DFT results

Formula  Space group  Theory  Result
ZrTi2Ge  Cmcm  r²SCAN  mean Bader charge (Zr) 0.88 e; mean Bader charge (Ti) 0.61 e; mean Bader charge (Ge) -2.11 e
Hf3CN2  Immm  r²SCAN  mean Bader charge (Hf) 2.07 e; mean Bader charge (C) -2.26 e; mean Bader charge (N) -1.97 e
Sr5ZnGa4  P4/mmm  r²SCAN  mean Bader charge (Sr) 1.27 e; mean Bader charge (Zn) -1.16 e; mean Bader charge (Ga) -1.29 e
HfZn11Al  C2/m  r²SCAN  mean Bader charge (Hf) 1.42 e; mean Bader charge (Zn) -0.23 e; mean Bader charge (Al) 1.15 e